Computed values

We ran r2SCAN with HSE06 band edges on interstitial F (F(i)) in Cs2LiAl3F12 (space group R-3m, No. 166) and found that its ZPL (e⁻ capture at q = 0) is 6.76 eV, its E_rel (e⁻ capture at q = 0) is 3.71 eV, its luminescence peak if a centre of charge 0 captures an electron radiatively is 3.05 eV and its PL band width W(300 K) for electron capture by the 0 state is 1.14 eV. When Br on the S site (BrS) in NbS3 (space group P21/c, No. 14) (Wyckoff 4e, x = 0.13, y = 0.07, z = 0.92) is calculated with r2SCAN+rVV10 with HSE06 band edges, the full width at half maximum of the emission band at room temperature for hole capture at charge -1 is 0.21 eV. When the (100) surface of Sm5Tl3 (space group I4/mcm) (ending in Sm over Tl) is calculated with r2SCAN, the isotropic part of the surface stress tensor (positive for tension) is -0.2 N/m. When PuSBr (space group Pmmn) is calculated with r2SCAN+rVV10, the minimum Pu–S interatomic distance is 2.79 Å and the minimum Pu–Br interatomic distance is 2.89 Å. We ran r2SCAN on the dilute limit of P doping in CoNi3Si4 (space group P21/m, No. 11) (remark: it replaces Si) and found that its ΔH_soln (at solute saturation) is -0.02 eV and its solute relaxation volume is -0.6 Å³ per solute atom. We ran r2SCAN+U on a (2 0 -1)-oriented surface of LiCeP4O12 (space group C2/c, No. 15) (outermost layer O, subsurface O and P, from the bulk band edges) and found that its valence band maximum below the vacuum level is 6.8 eV. When Hg vacancy in stannite Cu2HgSiTe4 (space group I-42m) is calculated with r2SCAN+rVV10 with HSE06 band edges, the ε(−/0) − E_v is 0.02 eV, the E_c − ε(−/0) is 0.82 eV, the ε(2−/−) − E_v is 0.10 eV and the E_c − ε(2−/−) is 0.75 eV. When a (1 0 0)-oriented surface of NbO2 (space group I41/a, No. 88) (outermost layer 2 O, subsurface Nb, from the bulk band edges) is calculated with HSE06, the valence band maximum below the vacuum level is 5.7 eV.